Computed values

When a thin (110)-oriented layer of Ta-Nb-W-Mo compound TaNbWMo (about 9 Å thick) is calculated with PBEsol, the vacuum work function is 4.68 eV.

We ran r2SCAN on W substituting for Si in Y5Si3 [P63/mcm] (1 in 12) and found that its substitution energy E_sub is 4.13 eV.

When Ba2Mg2Ag2AlGa [Pm] is calculated with PET-OMAD-S (machine-learned potential), the energy of mixing ΔE_mix (reference states: BaMgAgGa and BaMgAgAl, both in space group R3m) is 0.196 meV/atom.

We ran r2SCAN on Cd_Al in Ru-Cu-Al compound RuCuAl2 [Fm-3m] (1 in 16) and found that its density of states within about 0.4 eV of the Fermi energy is 0.407 states/eV per atom.

We ran WC on CsCuS [Cmcm] (remark: doubtful: it includes the strain energy of another functional's geometry) and found that its formation energy from the elements is -0.77 eV per atom.

When a (10-10)-oriented surface of Gd-Os compound GdOs2 [P63/mmc] (4.6 Å film) is calculated with PBEsol+SOC, the magnetic moment per atom is 2.30 μB per atom.

We ran HSE06 on a (010)-oriented surface of HfZrGe2 (hafnium zirconium germanide) [Pmc21] (10.7 Å film) and found that its vacuum work function is 3.81 eV.

We ran PBEsol on a neutral Ca vacancy in CaMg2LaAg4 [R-3m] (32-atom cell) and found that its density of states within about 0.4 eV of the Fermi energy is 0.567 states/eV per atom.

When Y2STe2 [R3m] is calculated with GW (G0W0 from r²SCAN), the theoretical electronic band gap is 2.27 eV.

We ran r2SCAN on In3PAs2 [Pm] and found that its unit cell dimension a is 7.400 Å, its unit-cell parameter b is 4.272 Å and its lattice constant c is 10.46 Å.

When Zr3S (zirconium sulfide) [I-4] is calculated with PBEsol, the formation energy from the elements is -0.91 eV per atom.

We ran r²SCAN+SOC on LiZrRhPb [F-43m] and found that its V/N is 17.3 Å3/atom.

We ran BEEF-vdW on a neutral O interstitial in Sc12TiIn3 [P4/mmm] (32-atom cell, from the pure elements) (remark: doubtful: it includes the strain energy of another functional's geometry) and found that its defect formation energy is -6.10 eV.

We ran SevenNet-0 (machine-learned potential) on a (110)-oriented surface of Mg-Fe-Ir compound MgFeIr2 [Fm-3m] (6.4 Å film) and found that its E_surf is 1.68 J/m^2.

We ran LDA on ZnCu3S4 (zinc copper sulfide) [P-43m] and found that its formation energy from the elements is -0.36 eV per atom.

We ran PBEsol on a neutral Zn vacancy (site 4 of 6) in HgZn6S5Se2 [R3m] (42-atom cell, from the pure elements) and found that its defect formation energy is 3.80 eV.